Calculated properties

BeHgS2 (beryllium mercury sulfide) [Pmn21]
functional: vdW-DF3-opt1
calculated band gap: 0.96 eV

In2Ga2BAs5 [Cm]
functional: HSE06
calculated band gap: 0.78 eV

Sr-Zn-In compound SrZn2In [R3m], (11-20) facet, 8.8-Å-thick slab
functional: PBEsol
calculated band gap: 0.00 eV

TaRuRhGe, (100) film, about 8 Å thick
functional: HSE06
calculated band gap: 0.00 eV